crystal; case; theory; remark; Bader partial charge q of the Si reaction center in the transition state [e]; Bader partial charge q of the N reaction center in the transition state [e]
α-cristobalite SiO2(101) with 4.9 single silanols per nm²; "reaction In-O-H* + SiMe3(NMe2) → In-O-SiMe3* + HNMe2 (next cycle's ligand exchange; following O-H* + InMe3 → O-InMe2* + CH4 and then O-InMe2* + H2O → O-InMe(OH)* + CH4 and then O-InMe(OH)* + H2O → O-In(OH)2* + CH4; the grafted In is bonded to one O and one OH of the surface), 1.63 nm² cell"; r2SCAN+rVV10; "the saddle covers only a later part of the step; the starting surface has a lower form; charges from the smooth valence density"; 2.88; -1.34